At the rev-vdW-DF2 level, the band of the O-H stretch of OH bonded to Al (one mode per cell) at the reacting site after the step Al-O-H* + HfCl4 → Al-O-HfCl3* + HCl (earlier: AlMe3 monomer binds at O-H and loses Me as CH4, then H2O replaces the grafted group's Me with OH, releasing CH4 (twice)) on hydroxylated (101) face of α-cristobalite SiO2 with 4.9 OH nm⁻² present as single silanols (cell area 1.6 nm²) (remark: such values missed their lab check in r2SCAN+rVV10; the product may have lower forms) shows a ν̃_harm of 3760 cm^-1.